DFT results

Y3CoAl3Si2 (P31m), neutral Co-on-Si antisite defect (CoSi), 27-atom cell | r2SCAN meta-GGA | mean radial shift ⟨Δr⟩ of the defect's first neighbours (negative if inward) -0.074 Å | max. displacement of host atoms 0.089 Å
W2ReO9 (Cmmm), neutral Re-on-W antisite, 24-atom cell | r2SCAN meta-GGA | mean radial shift ⟨Δr⟩ of the defect's first neighbours (negative if inward) -0.019 Å | max. displacement of host atoms 0.033 Å
Nb12MoAl3 (Pmmm), neutral Al vacancy (VAl) (site 1 of 2), 32-atom cell | r2SCAN meta-GGA | mean radial shift ⟨Δr⟩ of the defect's first neighbours (negative if inward) 0.023 Å | max. displacement of host atoms 0.051 Å
ScAgSe2 (R3m), neutral Sc vacancy (VSc), 28-atom cell | r2SCAN meta-GGA | mean radial shift ⟨Δr⟩ of the defect's first neighbours (negative if inward) -0.020 Å | max. displacement of host atoms 0.289 Å
ScCoP (Pnma), neutral Co vacancy (VCo), 24-atom cell | r2SCAN meta-GGA | mean radial shift ⟨Δr⟩ of the defect's first neighbours (negative if inward) 0.035 Å | max. displacement of host atoms 0.132 Å
ordered In0.375Ga0.625Se0.75S0.25 (P3m1), neutral Ga-on-In antisite defect (GaIn) (site 3 of 3), 48-atom cell | r²SCAN+D3(BJ) | mean radial shift ⟨Δr⟩ of the defect's first neighbours (negative if inward) -0.147 Å | max. displacement of host atoms 0.188 Å
Pd3Te4 (C2/m), neutral Pd vacancy (VPd) (8-fold site), 28-atom cell | r2SCAN meta-GGA | mean radial shift ⟨Δr⟩ of the defect's first neighbours (negative if inward) -0.059 Å | max. displacement of host atoms 0.138 Å
Sr2TiAlO6 (Fm-3m), neutral Ti vacancy (VTi), 40-atom cell | r2SCAN meta-GGA | mean radial shift ⟨Δr⟩ of the defect's first neighbours (negative if inward) 0.098 Å | max. displacement of host atoms 0.149 Å